Calculated properties

When α-quartz silica is calculated with HSE06@PBE, the computed VBM–CBM gap is 7.7 eV. Measurements on SiO2 (P3221) find a band gap of 9.0 eV (quartz, approximate).
When KFeTe2 (C2/c) (+3% equibiaxial strain in (010)) is calculated with HSE06 hybrid DFT, the computed VBM–CBM gap is 1.4 eV.
We ran HSE06@PBE on Mg2HfSnO6 (I4/m) and found that its computed VBM–CBM gap is 3.7 eV.
When YSc4AlN6 (P4mm) is calculated with PBE0 (remark: doubtful: the step to a band edge, which was taken from another method's bands, may not hold here), the computed VBM–CBM gap is 1.3 eV.
We ran HSE06 hybrid DFT on ZrO2 (Pca21) (+2% biaxial strain in the (100) plane) and found that its computed VBM–CBM gap is 5.4 eV. Experiment gives ZrO2 (phase not stated) a band gap of 5.8 eV (gate oxide).
When SnSi5C6 (P3m1) (-1% uniaxial strain along [1-100]) is calculated with DFT (PBEsol), the computed VBM–CBM gap is 0.4 eV.
We ran r2SCAN+rVV10 on Co3NiSi8 (Pm-3m) (-4.5% biaxial strain in the (110) plane) and found that its computed VBM–CBM gap is 0.0 eV.
When a nanosheet of tungsten dioxide (WO2) is calculated with HSE03, the computed VBM–CBM gap is 1.9 eV.
We ran HSE06@PBE on Sr4Bi2O (I4/mmm) and found that its computed VBM–CBM gap is 1.6 eV.
When Rb2KNbO8 (I-42m) is calculated with GW (G₀W₀@PBE), the computed VBM–CBM gap is 5.6 eV.
We ran HSE06 hybrid DFT on ScInAl2O6 (P-3m1) and found that its computed VBM–CBM gap is 4.6 eV.
When Y2InN3 (P-3m1) is calculated with DFT-LDA, the computed VBM–CBM gap is 0.6 eV.
We ran DFT (PBEsol) on Si11C (Pm) (-1% equibiaxial strain in (001)) and found that its computed VBM–CBM gap is 0.0 eV.
When Ga2NAs (P-4m2) (applied [100]–[001] shear of +1.12%) is calculated with HSE06 hybrid DFT, the computed VBM–CBM gap is 0.0 eV.
When Pt3Ni4Ge3Si (P3m1) ((0001) plane strained biaxially by +1.6%, remaining dimensions unchanged) is calculated with DFT (PBEsol), the computed VBM–CBM gap is 0.0 eV.
We ran HSE06 hybrid DFT on yttrium iodide (YI3) (P-31m) and found that its computed VBM–CBM gap is 3.6 eV.
We ran HSEsol on TiWO5 (Pmn21) and found that its computed VBM–CBM gap is 2.4 eV.
We ran DFT (PBE) on NbSbI (P3m1) and found that its computed VBM–CBM gap is 0.0 eV.
We ran LDA+SOC on rhombohedral Sb (R-3m) (at 3 GPa) and found that its computed VBM–CBM gap is 0.0 eV. In the lab, Sb (amorphous) at ambient pressure shows a band gap of 0.1 eV.
When TiW3 (C2/m) (+2% axial strain in the [010] direction) is calculated with DFT (PBEsol), the computed VBM–CBM gap is 0.0 eV.
When PZO (PbZrO3) (Amm2) is calculated with HSE06@PBE, the computed VBM–CBM gap is 3.7 eV.
When Hf3Zr2CN4 (R3m) (+1% equibiaxial strain in (10-10)) is calculated with DFT (PBEsol), the computed VBM–CBM gap is 0.0 eV.
When TaWN2 (P-6) is calculated with DFT (PBE), the computed VBM–CBM gap is 0.0 eV.
We ran HSE06@PBE on β-silicon nitride (P63/m) and found that its computed VBM–CBM gap is 5.8 eV. When Si3N4 (amorphous) is measured, the band gap is 5.0 eV (stoichiometric).